r²SCAN+rVV10 with HSE06 band edges gives F on O's site in kermesite (Sb2OS2) in P-1 (site 2i at 0.03 0.4 0.07, in the growth that favours it most) (remark: further charges may be stable) a formation energy in the +1 charge state with the Fermi level at the valence band maximum of -0.94 eV and a formation energy in the 0 charge state with the Fermi level at the valence band maximum of 1.01 eV.
r2SCAN predicts that the (0001) face of zirconium iridium boride (ZrIr3B4) in P63/m (ZrIr3B3 termination above B) has a work function Φ of 4.62 eV.
r²SCAN+U+rVV10 gives the (100) surface of CrBr2 in C2/m (ending in Br over Cr) an on-site magnetic moment μ of the outermost Cr atoms of 3.54 Bohr magnetons.
r²SCAN+rVV10 with HSE06 band edges gives the Mg_{Cd} defect in ordered Mg0.5Cd0.5Se in P-4m2 (in the growth environment that most promotes this defect) a midgap formation energy of 0.01 eV.
r²SCAN+rVV10 gives CdGeI4 in C2/m an exfoliation energy of 13.0 meV/Å^2, an E_exfol/atom of 67 meV per atom and a single-layer ionisation potential of 6.10 eV.
r²SCAN with HSE06 band edges gives calcium carbide (CaC2) in I4/mmm a p-type Fermi-level pinning energy relative to the valence band maximum of 2.58 eV and an n-type doping limit (E_CBM − EF) of -1.50 eV.
r²SCAN with HSE06 band edges gives the Li_{Ca} defect in calcium magnesium oxide (Ca3MgO4) in Cmmm (Wyckoff position 2a (0, 0, 0)) a photoluminescence linewidth at 300 K for recombination of a conduction-band electron with the defect in charge state 0 of 0.63 eV.
r2SCAN predicts that the (100) face of LaPdIn5 intermetallic in P4/mmm (3 In termination above LaPdIn2) has a work function Φ of 4.22 eV.